Calculated properties

Calculations on a neutral Pt-site vacancy (V_{Pt}) (next to 8 Pt and 4 W) in WPt6Ni (No. 123) (cell size N_atoms = 32) with HISS yield a density of states within about 0.4 eV of the Fermi energy of 0.368 states/eV per atom, a near-EF spin polarization of -32.07 % and a maximum spin magnetic moment on a single atom of 0.992 μB.
With DFT (r2SCAN), we obtain for a nanosheet of MnPt2Se6 an electron affinity of 4.89 eV.
With r2SCAN+SOC, we obtain for a (110)-oriented LaN2 surface (No. 225) (8.1 Å slab) (remark: doubtful: the cells may differ in a second way, such as a distortion that only some of them made, so their differences needn't come from the stated change) a vacuum work function of 1.79 eV.
Calculations on an Ag substitutional on Cd (Ag_{Cd}) in rock-salt cadmium(II) selenide (1 in every 16 substituted) with r2SCAN+D3(BJ)-ATM yield a computed E_LUMO − E_HOMO of 0.000 eV.
With MACE-MPA-0 (machine-learned potential), we obtain for Ge6S3Se2Te (No. 8) a Hill-averaged shear modulus GH of 15.50 GPa, a VRH Young's modulus of 37.52 GPa and a Poisson's ratio (Voigt–Reuss–Hill average) of 0.210.
With DFT (r2SCAN), we obtain for a Sb substitutional on Hg (Sb_{Hg}) in MgHgZnS3 (No. 5) (1 in every 5 substituted) a lattice parameter a of 5.610 angstrom, a unit cell dimension b of 17.56 angstrom, a lattice parameter c of 3.966 angstrom, a ⟨d⟩ from the doped site to its 4 NNs of 2.770 angstrom and a relative change in volume per atom of 1.726 %.
Calculations on a F substitutional on O (F_{O}) in K4IrO4 (No. 12) (1 in every 16 substituted) with DFT (PBEsol) (remark: doubtful: the cell isn't fully relaxed) yield a net magnetic moment of the simulation cell (spin only) of 11 μB and a maximum spin magnetic moment on a single atom of 1.277 μB.
With DFT (r2SCAN), we obtain for a neutral Sr-site vacancy (V_{Sr}) (8-fold site) in Sr2As (No. 139) (cell size N_atoms = 30) a net magnetic moment of the simulation cell (spin only) of 2 μB and a maximum spin magnetic moment on a single atom of 0.082 μB.
Calculations on a (001)-oriented Ta5Nb6Pd surface (No. 71) (13.7 Å slab) with DFT (PBEsol) yield a γ_surf of 2.73 J/m².
Calculations on a neutral In-site vacancy (V_{In}) (12-fold site) in Sr2IrAuIn4 (No. 38) (32-site supercell, all Δμ = 0 relative to the elemental phases) with DFT (PBEsol) yield a formation enthalpy of 1.79 eV.
With DFT (r2SCAN), we obtain for Ca2GeO4 (Fddd) an εs of 8.7.
Calculations on a neutral Cd-site vacancy (V_{Cd}) (site 3 of 4) in MgCd4HgTe6 (No. 8) (36-site supercell, all Δμ = 0 relative to the elemental phases) with DFT (PBEsol) yield a formation enthalpy of 2.54 eV.
With hybrid DFT (HSE06), we obtain for Sr2Pt2Al3 (No. 12) an incompressibility of 72 GPa.
Calculations on YMoO4 (No. 141) with DFT-LDA (remark: doubtful: it includes the strain energy of another functional's geometry) yield a ΔEf of -2.78 eV atom⁻¹.
With PBE0@PBE, we obtain for the (110) surface of Li2SiO3 (Cmc21) (14.0 Å film) an ionization energy of 7.45 eV.
Calculations on a (11-20)-oriented InGa3AsSb3 surface (No. 160) (4.3 Å slab) with DFT (PBEsol) yield an electron affinity of 3.85 eV.